Calculated properties

At the r²SCAN+rVV10 level, a (1 0 0)-oriented surface of NbOI2 (niobium oxydiiodide) (No. 5) shows an electron affinity (semilocal DFT) of 4.29 eV and an ionisation energy I at the semilocal level of 5.37 eV.
According to our DFT code (LDA), zinc-blende SiC(111) with CN bound to its C face (strain −0.5%) has a reaction energy for surface grafting of 0.703 eV per site, an ionisation energy of 11.5 eV and a vacuum level relative to the conduction band minimum of 10.2 eV.
At the VASP (PBE+U) level, the As point defect in the GaN host shows an E_t − E_v of 0.2697 eV, a log₁₀ of the hole capture coefficient C_p of -6.29 cm³/s, a T_peak (DLTS) of 128 K and an emission energy of 2.80 eV.
According to HSE06, Re3Se4Br (No. 14) has a calculated smallest valence-to-conduction band separation at the same k-point of 2.23 eV.
At the r²SCAN+rVV10 level, TlMgCl3 (thallium magnesium trichloride) (No. 62) shows an average volume per atom of 24.2 Å^3/atom.
At the VASP (PBEsol with hybrid band edges) level, as-grown Si:Ga (Ga concentration 10^17.5 cm⁻³, growth at 1100 °C) shows a log10 of the p-type carrier density in 1/cm³ of 17.44 and an acceptor ionization energy E_A of 0.0431 eV.
At the r2SCAN level, Li7Mg2Ga7O16 (Pc) shows an average volume per atom of 10.9 Å^3/atom.
According to r2SCAN, Al2Be3Ni (No. 166) has a mass per unit volume of 3.73 g/cc, an energy relative to competing phases of -7 meV/atom, an E_coh per atom of 4.18 eV per atom and an electronic DOS g(E_F) of 0.26 per eV per atom.
At the r²SCAN+rVV10 level, CoBrCl (P2221) shows a net spin moment of 0.00 μ_B/atom.
According to HSE06, Dy2TeO6 (No. 150) (remark: 4f levels left out) has a calculated band gap E_g of 5.14 eV.
At the PBEsol level, Ru3Co3CaP4 (No. 187) shows a net spin moment of 0.00 μ_B/atom.
According to r2SCAN, Na3Sc2O4F (R-3m) has an average volume per atom of 11.7 Å^3/atom.